Computed values

1. AlN, complex of Be substituting for Al and Ti substituting for Al, charge -1, spin 1/2, about Cs symmetry, nucleus: Ti with 5 N at 1.91 to 2.74 Å, part of the defect and with the most spin: PBEsol on HSE06 geometries (remark: transition-metal guests' couplings missed their lab check; much of the isotropic part may be the PAW potential's error; the orbital term is left out, and may be large) isotropic part of the ⁴⁷Ti hyperfine tensor 29.0 MHz